| Crystal | Method | Remark | Log10 of an upper bound on the high-pressure rate constant in s⁻¹ (200 °C) | Log10 of an upper bound on the high-pressure rate constant in s⁻¹ (300 °C) | Log10 of an upper bound on the high-pressure rate constant in s⁻¹ (400 °C) |
|---|---|---|---|---|---|
| gas-phase reaction WCp2H2 → WCp2H + H | a collision-limit estimate on CCSD(T)//PBE0-D3(BJ) | not checked against measurements | -17.4 | -11.4 | -7.1 |
| gas-phase reaction CoCp(C2H4)(CO) → CoCp(CO) + C2H4 | a collision-limit estimate on CCSD(T)//PBE0-D3(BJ) | not checked against measurements; a large T1 diagnostic | 3.2 | 6.0 | 8.0 |
| gas-phase reaction SeH(OH) → SeH + OH | a collision-limit estimate on ωB97M-V//PBE0-D3(BJ) | not checked against measurements | -11.4 | -6.5 | -3.1 |
| the gas-phase reaction TeHEt → TeH + Et | a collision-limit estimate on r²SCAN-D4//PBE0-D3(BJ) | not checked against measurements; spin-orbit coupling is treated only roughly | -3.3 | 0.4 | 2.9 |
| gas-phase reaction [Li(NEt2)]2 → 2 Li(NEt2) | a collision-limit estimate on ωB97M(2)//PBE0-D3(BJ) | not checked against measurements | -4.7 | -0.6 | 2.2 |
| gas-phase reaction POCl3 → PCl3 + O | a collision-limit estimate on PBE0-D3(BJ) | not checked against measurements | -37.8 | -28.1 | -21.3 |
| gas-phase reaction In(NMe2)2(OH) → In(NMe2)(OH) + NMe2 | a collision-limit estimate on PBE0-D3(BJ) | not checked against measurements | -3.0 | 1.0 | 3.7 |
| gas-phase reaction ZnMe(OMe) → Zn(OMe) + Me | a collision-limit estimate on ωB97M(2)//PBE0-D3(BJ) | not checked against measurements | -17.6 | -11.4 | -7.1 |
| gas-phase reaction Hf(MeCp)(NEt2)3 → Hf(MeCp)(NEt2)2 + NEt2 | a collision-limit estimate on ωB97M-V//PBE0-D3(BJ) | not checked against measurements | -19.8 | -12.7 | -7.7 |
| the gas-phase reaction CoCp(CO)2 → CoCp(CO) + CO | a collision-limit estimate on ωB97M(2)//PBE0-D3(BJ) | not checked against measurements; far from the other functionals | -14.5 | -8.7 | -4.7 |
| gas-phase reaction B(SiMe3)3 → B(SiMe3)2 + SiMe3 | a collision-limit estimate on PBE0-D3(BJ) | not checked against measurements | -16.3 | -9.8 | -5.2 |
| the gas-phase reaction SnMe3(CH2tBu) → SnMe3 + CH2tBu | a collision-limit estimate on ωB97M-V//PBE0-D3(BJ) | not checked against measurements | -11.3 | -5.9 | -2.0 |